According to VASP (PBEsol), Ti Σ7(21-30) with Cu and Y has a grain-boundary energy γGB of -0.156 J/m^2, a ΔE_seg of -0.773 eV per solute and a grain boundary excess length of 1.12 Å.
At the GGA-PBE level, Pd Σ5(210) with Y shows a grain-boundary energy γGB of 0.566 J/m^2, an embrittling potency ΔE_emb of -0.457 eV per solute, a segregation energy of the most weakly bound segregant of -0.737 eV and a grain boundary excess length of 0.934 Å.